First-principles data

Q: What does PET-MAD-S 1.6 (machine-learned potential) give for cubic ordered LiMg0.5Cd0.5 (Fm-3m)?
A: The ΔEf is -0.2 eV per atom.

Task: estimate the DFT-PBE result for monoclinic Ti2PtNiSi4 (Pm).
Answer: ΔEf -0.5 eV per atom